Relaxed structures from a DFT study of Al on In's site at the In core of the 90° Shockley partial in InP (F-43m)

They can include metastable forms and reference structures, such as a clean host or a free molecule. Learned potentials proposed many of the starting structures, and made any amorphous part.

The defect in the dipole's cell (AlIn287P288), relaxed in r2SCAN:
576
Lattice="20.4103 -20.5032 0.021 22.9027 20.5032 -0.0398 0 0 16.707" pbc="T T T"
In 23.636 -16.658 0.017
P 11.417 -10.664 0.021
In 28.285 -9.842 0.002
P 21.137 -7.263 0.002
P 28.306 -7.283 0.006
In 8.952 -6.357 0.016
In 23.547 -6.4 0
In 30.702 -6.44 0.024
P 30.781 -3.871 0.01
P 37.692 -3.93 -0.002
P 8.854 -3.801 0.016
P 23.695 -3.839 -0.004
In 3.965 -2.975 0.006
In 18.929 -2.985 -0.003
P 19.361 -0.451 -0.009
In 1.108 0.429 0.002
In 8.179 0.408 0.031
P 36.879 2.938 -0.008
P 22.067 2.99 -0.011
P 14.972 3.126 0.002
In 17.356 3.904 0.004
In 24.484 3.864 -0.014
P 17.439 6.446 0.006
P 24.599 6.42 -0.007
P 31.883 6.362 0.038
In 19.831 7.282 -0.004
In 27.019 7.268 0
In 34.307 7.256 -0.008
P 12.648 9.788 -0.015
P 19.841 9.833 0.004
P 27.054 9.829 -0.006
In 15.041 10.624 0.031
In 22.236 10.694 -0.009
In 29.473 10.69 0.007
P 22.183 13.252 -0.015
P 29.442 13.252 -0.015
In 17.391 14.024 -0.004
In 24.588 14.107 -0.021
In 19.638 17.494 -0.032
P 3.532 -0.438 0.065
In 31.865 3.783 0.112
P 15.005 13.173 0.087
In 14.521 0.616 0.216
In 33.183 -3.091 0.288
P 33.931 -0.618 0.902
In 12.032 0.643 1.507
P 36.004 -0.63 1.742
P 12.754 -3.713 1.932
In 12.673 -6.292 2.03
P 30.051 -0.5 2.006
In 25.387 0.444 1.991
In 40.846 0.449 2.038
In 9.078 7.239 2.05
In 23.224 17.512 2.048
P 22.838 20.058 2.044
P 17.627 -17.505 2.088
In 20.04 -16.647 2.093
P 19.913 -14.093 2.091
P 27.083 -14.062 2.064
In 15.031 -13.263 2.097
In 22.321 -13.241 2.089
P 15.036 -10.684 2.092
P 22.285 -10.684 2.087
P 29.456 -10.715 2.087
In 31.857 -9.911 2.089
In 10.215 -9.758 2.115
In 17.464 -9.822 2.093
In 24.685 -9.824 2.087
P 31.843 -7.371 2.094
P 17.517 -7.256 2.099
P 24.72 -7.268 2.086
P 10.232 -7.172 2.102
In 19.944 -6.404 2.092
In 27.122 -6.43 2.085
P 27.228 -3.87 2.076
P 5.225 -3.81 2.106
P 20.099 -3.843 2.097
In 36.513 -3.144 2.102
In 22.523 -2.968 2.08
In 29.622 -3.043 2.094
In 7.648 -2.903 2.144
In 15.28 -2.926 2.059
P 15.899 -0.438 2.115
P 22.946 -0.427 2.058
In 4.781 0.433 2.131
In 18.274 0.426 2.106
P 4.423 2.983 2.082
P 18.5 2.983 2.083
P 25.706 2.992 2.062
P 11.354 3.086 2.132
In 35.545 3.724 2.079
In 28.161 3.826 2.072
In 6.794 3.895 2.051
In 13.747 3.945 2.076
In 20.894 3.854 2.083
P 35.507 6.321 2.068
P 21.005 6.411 2.086
P 28.243 6.393 2.081
P 13.838 6.477 2.082
In 30.676 7.243 2.131
In 16.242 7.261 2.095
In 23.404 7.28 2.084
P 16.242 9.806 2.116
P 23.437 9.84 2.082
P 30.706 9.825 2.096
In 18.633 10.66 2.094
In 25.848 10.701 2.081
P 18.584 13.213 2.094
P 25.814 13.263 2.071
In 20.97 14.085 2.076
In 28.23 14.133 2.076
P 20.836 16.642 2.057
In 34.223 -6.547 2.222
P 7.235 -0.364 2.254
P 33.033 2.885 2.25
P 34.165 -4.007 2.409
In 32.352 0.416 2.651
P 12.326 -0.416 3.869
In 28.83 0.427 4.038
In 37.083 0.427 3.991
In 11.644 -2.879 4.091
P 26.446 -0.442 4.13
P 39.562 -0.439 4.055
In 1.132 0.434 4.149
P 14.919 2.97 4.124
P 36.85 2.971 4.148
P 8.024 3.17 4.133
In 39.291 3.841 4.129
Al 10.264 3.938 4.105
P 10.259 6.324 4.113
P 24.437 16.65 4.141
In 19.635 17.523 4.133
P 21.233 -17.518 4.179
In 23.634 -16.659 4.181
P 16.276 -14.103 4.179
P 23.507 -14.106 4.177
In 25.903 -13.253 4.169
In 18.698 -13.246 4.178
P 11.421 -10.676 4.194
P 18.676 -10.686 4.177
P 25.854 -10.701 4.173
In 28.254 -9.885 4.168
In 13.835 -9.764 4.172
In 21.091 -9.831 4.175
P 21.14 -7.272 4.175
P 28.25 -7.342 4.174
P 13.861 -7.179 4.151
In 30.66 -6.6 4.187
In 16.312 -6.363 4.183
In 23.545 -6.404 4.171
In 9.031 -6.232 4.193
P 30.641 -4.075 4.166
P 37.7 -3.91 4.204
P 16.433 -3.8 4.19
P 23.686 -3.847 4.167
P 9.068 -3.626 4.198
In 3.938 -2.987 4.183
In 18.9 -2.965 4.179
In 26.092 -2.99 4.162
P 3.535 -0.446 4.173
P 19.36 -0.433 4.234
In 14.722 0.398 4.2
In 21.79 0.437 4.176
P 29.355 2.948 4.183
P 22.083 2.988 4.165
In 17.306 3.83 4.165
In 24.501 3.857 4.155
P 17.408 6.389 4.181
P 24.616 6.42 4.165
P 31.879 6.354 4.243
In 19.802 7.248 4.173
In 34.309 7.241 4.163
In 12.626 7.25 4.168
In 27.034 7.283 4.166
P 12.627 9.795 4.174
P 19.828 9.805 4.177
P 27.081 9.852 4.164
In 15.036 10.595 4.211
In 22.223 10.677 4.171
In 29.502 10.737 4.175
P 22.175 13.235 4.163
P 29.51 13.319 4.158
In 17.387 14.035 4.188
In 24.577 14.095 4.157
In 31.849 3.775 4.332
P 15.02 13.138 4.264
In 8.384 0.615 4.359
In 32.926 -3.129 4.488
P 32.252 -0.638 5.128
In 10.851 0.624 5.639
P 30.174 -0.634 5.949
P 11.355 3.12 6.049
P 36.12 -0.503 6.136
In 40.818 0.433 6.146
P 29.457 -10.718 6.247
In 29.583 -3.13 6.239
In 25.358 0.459 6.247
P 4.414 2.986 6.24
In 6.796 3.883 6.228
In 13.779 3.857 6.205
In 28.127 3.856 6.245
P 13.833 6.413 6.238
In 9.081 7.23 6.194
P 25.806 13.247 6.243
In 20.97 14.093 6.247
In 28.22 14.113 6.24
P 20.832 16.653 6.225
In 23.221 17.524 6.226
P 22.848 20.074 6.192
P 17.603 -17.516 6.26
In 20.024 -16.66 6.265
P 19.903 -14.103 6.269
P 27.084 -14.071 6.268
In 22.313 -13.251 6.266
In 15.072 -13.219 6.268
P 15.052 -10.653 6.256
P 22.277 -10.692 6.267
In 31.851 -9.89 6.286
In 10.217 -9.762 6.281
In 17.48 -9.812 6.264
In 24.676 -9.832 6.258
P 17.53 -7.253 6.257
P 24.706 -7.278 6.263
P 31.843 -7.348 6.298
P 10.232 -7.175 6.278
In 27.11 -6.458 6.264
In 19.954 -6.403 6.262
In 12.672 -6.296 6.264
P 27.191 -3.903 6.262
P 5.206 -3.836 6.262
P 20.105 -3.848 6.257
P 12.744 -3.713 6.269
In 36.504 -3.052 6.275
In 22.528 -2.977 6.258
In 7.616 -2.901 6.257
In 15.251 -2.912 6.302
P 7.004 -0.409 6.291
P 22.952 -0.438 6.263
In 4.629 0.426 6.291
In 18.122 0.43 6.311
P 18.48 2.976 6.256
P 25.688 3.004 6.255
In 20.885 3.84 6.251
In 35.638 3.847 6.278
P 20.999 6.401 6.259
P 28.233 6.416 6.263
P 35.556 6.407 6.254
In 16.227 7.243 6.269
In 23.402 7.267 6.252
In 30.663 7.27 6.307
P 16.239 9.792 6.296
P 23.435 9.828 6.256
P 30.702 9.843 6.27
In 18.631 10.646 6.264
In 25.846 10.686 6.252
P 18.591 13.198 6.265
In 34.234 -6.537 6.367
P 15.663 -0.378 6.423
P 33.218 2.941 6.432
P 34.189 -3.991 6.485
In 33.842 0.464 6.822
P 10.582 -0.41 8.013
In 29.127 0.435 8.192
In 37.358 0.405 8.168
In 10.293 3.895 8.237
P 21.234 -17.518 8.35
In 23.638 -16.659 8.347
In 25.9 -13.206 8.341
P 25.875 -10.657 8.345
In 28.285 -9.843 8.333
P 28.306 -7.283 8.349
P 13.894 -7.226 8.33
P 16.485 -3.84 8.35
In 26.102 -2.964 8.343
In 11.273 -2.884 8.251
P 19.364 -0.452 8.349
P 39.744 -0.453 8.279
P 26.642 -0.435 8.261
In 21.767 0.441 8.332
P 36.879 2.938 8.345
P 7.934 2.984 8.317
P 22.068 2.99 8.345
P 29.39 2.976 8.312
P 14.972 3.105 8.317
In 17.353 3.897 8.34
In 24.485 3.865 8.341
In 39.294 3.855 8.323
P 10.256 6.441 8.298
P 24.599 6.421 8.348
In 12.657 7.246 8.325
In 19.829 7.28 8.348
In 34.307 7.256 8.346
P 12.648 9.789 8.339
P 27.055 9.83 8.347
In 22.235 10.693 8.343
P 22.183 13.251 8.337
P 29.443 13.255 8.338
In 17.391 14.024 8.349
In 24.588 14.107 8.331
P 24.456 16.663 8.313
In 19.638 17.494 8.321
P 16.28 -14.089 8.361
P 23.515 -14.1 8.352
In 18.702 -13.236 8.359
P 11.417 -10.664 8.375
P 18.675 -10.675 8.358
In 13.843 -9.795 8.353
In 21.091 -9.823 8.355
P 21.137 -7.262 8.357
In 8.953 -6.353 8.367
In 16.335 -6.393 8.352
In 23.547 -6.4 8.353
In 30.702 -6.439 8.374
P 30.781 -3.871 8.362
P 37.692 -3.93 8.352
P 8.854 -3.796 8.362
P 23.694 -3.838 8.35
In 3.965 -2.974 8.358
In 18.93 -2.985 8.353
P 3.537 -0.437 8.415
In 1.112 0.429 8.352
In 8.188 0.411 8.378
P 17.438 6.44 8.357
P 31.883 6.363 8.392
In 27.019 7.269 8.353
P 19.84 9.831 8.356
In 15.041 10.623 8.385
In 29.474 10.691 8.36
P 15.006 13.173 8.441
In 31.865 3.783 8.467
In 33.183 -3.091 8.641
In 14.541 0.589 8.553
P 33.932 -0.617 9.255
In 12.052 0.599 9.823
P 36.003 -0.628 10.095
P 12.749 -3.707 10.279
In 25.386 0.443 10.346
P 11.418 3.045 10.345
P 17.631 -17.504 10.439
In 20.046 -16.647 10.441
P 19.916 -14.094 10.443
P 27.084 -14.06 10.417
In 22.324 -13.243 10.44
P 15.036 -10.683 10.447
P 22.289 -10.686 10.439
P 29.45 -10.685 10.428
In 31.859 -9.903 10.44
In 17.465 -9.821 10.449
In 24.689 -9.825 10.439
P 31.845 -7.364 10.446
P 24.722 -7.269 10.438
In 19.945 -6.403 10.447
In 27.124 -6.434 10.434
In 12.672 -6.287 10.382
P 27.229 -3.872 10.428
In 22.523 -2.968 10.435
In 29.623 -3.043 10.446
In 15.278 -2.924 10.414
P 30.051 -0.501 10.359
P 22.945 -0.427 10.415
In 40.849 0.451 10.39
P 4.397 2.978 10.42
P 18.49 2.985 10.431
P 25.705 2.991 10.418
In 35.546 3.724 10.433
In 28.16 3.825 10.427
In 6.761 3.897 10.381
In 13.781 3.941 10.396
In 20.886 3.854 10.434
P 35.508 6.321 10.422
P 21.002 6.411 10.439
P 28.242 6.393 10.435
P 13.841 6.475 10.434
In 9.067 7.276 10.38
In 16.245 7.262 10.446
In 23.402 7.28 10.438
P 23.436 9.84 10.435
P 30.706 9.825 10.449
In 18.636 10.662 10.446
In 25.847 10.7 10.435
P 18.586 13.215 10.447
P 25.812 13.261 10.424
In 20.971 14.087 10.429
In 28.228 14.131 10.429
P 20.838 16.643 10.41
In 23.226 17.513 10.401
P 22.842 20.06 10.396
In 15.031 -13.262 10.451
In 10.215 -9.756 10.468
P 17.517 -7.254 10.455
P 10.231 -7.169 10.454
P 5.223 -3.812 10.458
P 20.099 -3.842 10.454
In 36.514 -3.142 10.455
In 7.647 -2.91 10.492
P 15.903 -0.438 10.477
In 4.788 0.433 10.481
In 18.276 0.427 10.463
In 30.676 7.243 10.485
P 16.246 9.808 10.468
In 34.225 -6.542 10.575
P 7.243 -0.372 10.599
P 33.034 2.885 10.604
P 34.166 -4.003 10.762
In 32.352 0.416 11.004
P 12.312 -0.411 12.215
In 37.085 0.429 12.345
In 11.642 -2.878 12.443
P 39.565 -0.435 12.408
In 28.83 0.426 12.392
P 21.232 -17.518 12.532
In 23.633 -16.66 12.534
P 16.278 -14.102 12.532
P 23.508 -14.106 12.53
In 25.904 -13.252 12.523
In 18.701 -13.247 12.531
P 11.42 -10.674 12.547
P 18.679 -10.687 12.53
P 25.855 -10.701 12.526
In 28.253 -9.878 12.522
In 13.834 -9.76 12.525
In 21.094 -9.833 12.529
P 21.142 -7.274 12.528
P 28.25 -7.336 12.528
P 13.859 -7.175 12.505
In 30.661 -6.597 12.54
In 16.31 -6.359 12.538
In 23.548 -6.406 12.525
In 9.03 -6.233 12.546
P 30.642 -4.072 12.52
P 16.428 -3.795 12.548
P 23.688 -3.849 12.521
In 3.939 -2.987 12.537
In 18.896 -2.962 12.534
In 26.095 -2.994 12.515
P 3.54 -0.445 12.524
P 26.447 -0.445 12.484
In 1.136 0.435 12.501
In 21.786 0.437 12.533
P 29.356 2.947 12.537
P 14.912 2.975 12.474
P 22.075 2.989 12.52
P 36.854 2.973 12.502
P 7.878 3.104 12.492
In 17.302 3.831 12.517
In 39.296 3.841 12.482
In 10.27 3.935 12.466
In 24.495 3.856 12.508
P 17.407 6.39 12.534
P 24.614 6.419 12.518
P 10.259 6.478 12.471
In 19.801 7.25 12.526
In 34.31 7.242 12.517
In 12.654 7.288 12.52
In 27.033 7.282 12.519
P 12.642 9.828 12.527
P 19.828 9.806 12.53
P 27.079 9.851 12.518
In 22.223 10.678 12.524
In 29.501 10.736 12.528
P 22.175 13.236 12.516
P 29.508 13.317 12.512
In 17.394 14.044 12.541
In 24.577 14.095 12.51
P 24.438 16.651 12.494
In 19.638 17.528 12.486
P 37.704 -3.903 12.557
P 9.064 -3.628 12.551
P 19.354 -0.429 12.595
In 14.71 0.402 12.553
P 31.879 6.354 12.597
In 15.051 10.613 12.564
P 15.027 13.153 12.617
In 8.363 0.587 12.734
In 31.849 3.775 12.686
In 32.927 -3.126 12.842
P 32.253 -0.636 13.481
In 10.842 0.593 14.022
P 30.174 -0.634 14.304
P 36.122 -0.501 14.489
In 40.82 0.435 14.499
P 22.85 20.075 14.545
P 17.607 -17.515 14.616
In 20.029 -16.661 14.623
P 19.905 -14.103 14.623
P 27.083 -14.067 14.625
In 22.315 -13.253 14.621
In 15.073 -13.218 14.62
P 15.053 -10.652 14.608
P 22.28 -10.694 14.621
P 29.452 -10.687 14.614
In 31.854 -9.882 14.642
In 10.217 -9.761 14.635
In 17.481 -9.812 14.616
In 24.679 -9.832 14.613
P 17.53 -7.253 14.61
P 24.708 -7.278 14.617
P 10.23 -7.174 14.632
In 27.113 -6.461 14.623
In 19.955 -6.403 14.614
In 12.67 -6.291 14.619
P 27.193 -3.905 14.617
P 5.201 -3.843 14.616
P 20.106 -3.848 14.609
P 12.736 -3.707 14.627
In 29.584 -3.13 14.594
In 22.529 -2.977 14.611
In 36.506 -3.049 14.629
In 7.613 -2.92 14.617
P 22.953 -0.438 14.616
In 4.623 0.426 14.649
In 25.359 0.457 14.599
P 4.386 2.983 14.61
P 11.423 3.043 14.552
P 18.466 2.98 14.617
P 25.686 3.003 14.606
In 20.876 3.839 14.606
In 35.639 3.847 14.631
In 6.761 3.887 14.608
In 13.813 3.86 14.579
In 28.126 3.856 14.598
P 13.835 6.416 14.591
P 20.997 6.4 14.613
P 28.232 6.416 14.616
P 35.557 6.408 14.607
In 16.229 7.246 14.624
In 9.069 7.268 14.574
In 23.4 7.266 14.605
P 23.433 9.827 14.609
P 30.701 9.843 14.624
In 18.634 10.648 14.619
In 25.844 10.683 14.606
P 18.594 13.2 14.619
P 25.802 13.243 14.597
In 20.972 14.095 14.601
In 28.217 14.107 14.594
P 20.834 16.655 14.578
In 23.223 17.525 14.58
P 31.845 -7.34 14.653
In 34.236 -6.532 14.721
In 15.242 -2.903 14.659
P 6.991 -0.433 14.665
In 18.105 0.434 14.668
In 30.663 7.27 14.66
P 16.242 9.795 14.65
P 34.19 -3.987 14.839
P 15.639 -0.364 14.787
P 33.219 2.942 14.785
In 33.843 0.465 15.176
P 10.579 -0.414 16.408
In 29.128 0.435 16.546
In 37.359 0.405 16.523
In 11.271 -2.887 16.623
P 39.745 -0.453 16.632
P 26.642 -0.435 16.614
P 21.233 -17.518 16.714
P 16.28 -14.089 16.713
P 23.514 -14.1 16.71
In 18.702 -13.236 16.713
In 25.898 -13.204 16.699
P 18.675 -10.675 16.71
P 25.874 -10.655 16.704
In 13.843 -9.795 16.705
In 21.091 -9.823 16.708
P 13.894 -7.225 16.681
In 16.335 -6.392 16.703
P 16.484 -3.839 16.699
In 26.102 -2.964 16.697
In 21.764 0.441 16.683
P 7.931 2.981 16.675
P 29.39 2.977 16.664
In 10.291 3.89 16.671
In 39.294 3.855 16.677
P 10.257 6.437 16.655
In 12.656 7.246 16.679
P 24.455 16.663 16.668
